Compound & Space group & System & Method & Result \\
\hline
HfFe6Ga6 & Immm & neutral Hf-on-Ga antisite (site 1 of 3), 26-atom cell & HSE & density of states N(E) averaged over approximately EF ± 0.4 eV 0.306 states/eV per atom; spin polarisation in the vicinity of the Fermi level 2.77 %; M_tot per cell 30.07 μB; maximum site-projected spin moment 2.934 μB \\
Sc8PdCu2 & C2/m, no. 12 & silver atom occupying a copper lattice site (Ag_Cu), 12.5% Ag-doped & HSE & density of states N(E) averaged over approximately EF ± 0.4 eV 0.609 states/eV per atom \\
Ir2Ni & I4/mmm, no. 139 & gold atom occupying a nickel lattice site (Au_Ni), 1/9 substitution & GGA-PBEsol & unit cell dimension a 2.688 Å; unit cell dimension c 10.94 Å; mean dopant-site bond length (CN = 12) 2.683 Å; ΔV/V (per-atom volumes) 2.073 % \\
Ti2Co3IrPt2 & C2/m, no. 12 & - & MACE-MPA-0 (machine-learned potential) & VRH shear modulus G 125.2 GPa; Hill-averaged Young's modulus 320.2 GPa; highest Γ-point phonon frequency of the simulation cell 271.4 cm^-1; Ti2Co3Ir3–Ti2Co3Pt3 mixing energy (R-3m endmembers as reference) -2.948 meV per atom; Poisson's ratio νH in the Hill approximation 0.279; isotropic aggregate VP 5.598 km/s \\